Simulation summary

With r2SCAN+rVV10, we obtain for butylsilane adsorbed on Cu(111) (clean surface) (0.88 nm² cell) a change in surface dipole moment per simulation cell upon adsorption (positive when its positive end faces outward) of 0.38 e Å, a change in work function upon adsorption of -0.78 eV, a zero-point vibrational energy correction to E<sub>ads</sub> of -0.08 eV and an entropy of adsorption in the harmonic approximation at 250 °C and 1 bar of -188 J/(mol K).
Calculations on H2O adsorbed on a full inhibitor layer of hexafluoroacetylacetone (enol) (bound by Hhfac + NH2* → C5HO2F6* + NH3; 1.7 per nm²) on a-Si<sub>3</sub>N<sub>4</sub> surface bearing 4.3 NH<sub>2</sub> groups and 4.3 NH groups per nm² (1.16 nm² cell) with r2SCAN+rVV10 (remark: one patch of a glass that a learned potential made; the slab has a lower form) yield a change in surface dipole moment per simulation cell upon adsorption (positive when its positive end faces outward) of 0.04 e Å, a zero-point vibrational energy correction to E<sub>ads</sub> of 0.08 eV and an entropy of adsorption in the harmonic approximation at 250 °C and 1 bar of -126 J/(mol K).
Calculations on N,N-dimethylaniline adsorbed on Mo(110) (clean surface) (1.12 nm² cell) with r2SCAN+rVV10 yield a change in surface dipole moment per simulation cell upon adsorption (positive when its positive end faces outward) of 0.80 e Å, a change in work function upon adsorption of -1.33 eV, a zero-point vibrational energy correction to E<sub>ads</sub> of -0.08 eV and an entropy of adsorption in the harmonic approximation at 250 °C and 1 bar of -231 J/(mol K).
With r2SCAN+rVV10, we obtain for H2 adsorbed on a full inhibitor layer of acetic acid (bound by AcOH + OH* → C2H3O2* + H2O; 3.4 per nm²) on amorphous SiO2 with 4.1 OH per nm² (1.45 nm² cell) (remark: one patch of a glass that a learned potential made; the slab has a lower form) a change in surface dipole moment per simulation cell upon adsorption (positive when its positive end faces outward) of 0.00 e Å, a zero-point vibrational energy correction to E<sub>ads</sub> of 0.06 eV and an entropy of adsorption in the harmonic approximation at 250 °C and 1 bar of -74 J/(mol K).
Calculations on aniline adsorbed on bare Ta(110) (1.23 nm² cell) with r2SCAN+rVV10 yield a change in surface dipole moment per simulation cell upon adsorption (positive when its positive end faces outward) of 0.86 e Å, a change in work function upon adsorption of -1.29 eV, a zero-point vibrational energy correction to E<sub>ads</sub> of -0.11 eV and an entropy of adsorption in the harmonic approximation at 250 °C and 1 bar of -217 J/(mol K).
Calculations on H2O adsorbed on a full inhibitor layer of acetylacetone (enol) (bound by Hacac + OH* → C5H7O2* + H2O; 2.0 per nm²) on OH-terminated amorphous TiO<sub>2</sub> (4.1 OH nm⁻²) (1.46 nm² cell) with r2SCAN+rVV10 (remark: one patch of a glass that a learned potential made) yield a change in surface dipole moment per simulation cell upon adsorption (positive when its positive end faces outward) of -0.06 e Å, a zero-point vibrational energy correction to E<sub>ads</sub> of 0.10 eV and an entropy of adsorption in the harmonic approximation at 250 °C and 1 bar of -140 J/(mol K).
With r2SCAN+rVV10, we obtain for (dimethylamino)trimethylsilane adsorbed on bare a-Al<sub>2</sub>O<sub>3</sub> (1.11 nm² cell) (remark: one patch of a glass that a learned potential made) a change in surface dipole moment per simulation cell upon adsorption (positive when its positive end faces outward) of 0.84 e Å, a zero-point vibrational energy correction to E<sub>ads</sub> of 0.10 eV and an entropy of adsorption in the harmonic approximation at 250 °C and 1 bar of -211 J/(mol K).
With r2SCAN+rVV10, we obtain for bis(tert-butylimido)bis(dimethylamido)molybdenum adsorbed on W(110) (clean surface) (1.48 nm² cell) a change in surface dipole moment per simulation cell upon adsorption (positive when its positive end faces outward) of 1.40 e Å, a change in work function upon adsorption of -1.71 eV, a zero-point vibrational energy correction to E<sub>ads</sub> of 0.00 eV and an entropy of adsorption in the harmonic approximation at 250 °C and 1 bar of -318 J/(mol K).
Calculations on tricarbonyl(2,3-dimethylbutadiene)ruthenium adsorbed on Cl/Si(100)-(2×1) at one Cl per dimer atom (1.18 nm² cell) with r2SCAN+rVV10 yield a change in surface dipole moment per simulation cell upon adsorption (positive when its positive end faces outward) of -0.02 e Å, a zero-point vibrational energy correction to E<sub>ads</sub> of 0.01 eV and an entropy of adsorption in the harmonic approximation at 250 °C and 1 bar of -188 J/(mol K).
Calculations on HfCl4 adsorbed on TiN(111) + 1 ML O (next-layer N sites) + 1/3 ML H (on O) (0.93 nm² cell) with r2SCAN+rVV10 (remark: includes a surface proton's move) yield a change in surface dipole moment per simulation cell upon adsorption (positive when its positive end faces outward) of -1.03 e Å, a change in work function upon adsorption of 2.00 eV, a zero-point vibrational energy correction to E<sub>ads</sub> of -0.01 eV and an entropy of adsorption in the harmonic approximation at 250 °C and 1 bar of -195 J/(mol K).
With r2SCAN+rVV10, we obtain for (tert-butyl)phosphine adsorbed on amorphous HfO2 with 6.7 OH per nm² (1.19 nm² cell) (remark: one patch of a glass that a learned potential made) a change in surface dipole moment per simulation cell upon adsorption (positive when its positive end faces outward) of 0.24 e Å, a zero-point vibrational energy correction to E<sub>ads</sub> of 0.04 eV and an entropy of adsorption in the harmonic approximation at 250 °C and 1 bar of -168 J/(mol K).
With r2SCAN+rVV10, we obtain for SiCl4 adsorbed on buckled-dimer p(2×2) phase of the clean (100) face of germanium (1.28 nm² cell) a change in surface dipole moment per simulation cell upon adsorption (positive when its positive end faces outward) of 0.14 e Å, a zero-point vibrational energy correction to E<sub>ads</sub> of 0.01 eV and an entropy of adsorption in the harmonic approximation at 250 °C and 1 bar of -144 J/(mol K).